DFT results

## orthorhombic Cd4HgSSe4(100) surface in No. 44, slab thickness = 6.4 Å
HISS results
remark: doubtful: it includes the strain energy of another functional's geometry
γ_surf: 0.4 J/m²

## rhombohedral As4In7Sb3 in No. 146, substitutional phosphorus impurity at the arsenic site (site 2 of 2), 1 of 8 replaced
HSE06 results
theoretical largest gap near EF: 0.323 eV
theoretical occupied-unoccupied gap: 0.323 eV

## FeMoNiPt, slab cut parallel to the (100) plane, approximately 7 Å thick, with Ru on the outermost Fe sites
optB86b-vdW results
remark: doubtful
work function Φ: 5.0 eV

## tetragonal Ba4BiOP(100) surface in No. 107, slab thickness = 10.2 Å
GGA-PBEsol results
theoretical electronic band gap: 0.5 eV